Simulation summary

According to rev-vdW-DF2, the band of the antisymmetric C-H stretch of CH3 bonded to N (the lower in wavenumber of 2 such; 2 modes per cell) at the reacting site after the step N-H* + Mo(NtBu)2(NMe2)2 → N-Mo(NtBu)2(NMe2)* + HNMe2 on (0001) face of beta-Si$_3$N$_4$ carrying 6.0 NH$_2$ sites and 6.0 NH sites per nm² (1.5 nm² cell) (remark: not checked against measurements; the product may have lower forms) has an infrared band strength per cell for out-of-plane polarisation of 12 km/mol.
According to r2SCAN+rVV10, the band of the O-H stretch of weakly hydrogen-bonded OH bonded to Si (the higher in wavenumber of 2 such; one mode per cell) at the reacting site before the step O-HfI3* + H → O-HfI2* + HI (earlier: HfI4 binds at O-H and loses I as HI) on alpha-cristobalite SiO$_2$ (101) surface carrying 4.9 × 10¹⁴ single silanols/cm² (1.6 nm² cell) (remark: not checked against measurements) has an infrared band strength per cell for out-of-plane polarisation of 130 km/mol.
According to PBEsol, the band of the Al-O stretch of OH bonded to Al (mixed with the motion of the slab's own bonds; one mode per cell) at the reacting site after the step O-H* + Hf(NMe2)4 → O-Hf(NMe2)3* + HNMe2 on (OH + H)/AlN(10$\bar{1}$0) at full coverage (one OH atop each surface Al, one H atop each surface N) (0.9 nm² cell) (remark: not checked against measurements; the product may have lower forms) has an infrared band strength per cell for out-of-plane polarisation of 5.4 km/mol.
According to PBEsol, the band of the bend of OH bonded to three Mo (the higher in wavenumber of 2 such; one mode per cell) at the reacting site before the step OH* → O* + H* (earlier: OH is adsorbed alone) on bare Mo(110) (1.1 nm² cell) (remark: not checked against measurements) has an infrared band strength per cell for out-of-plane polarisation of 0.0 km/mol.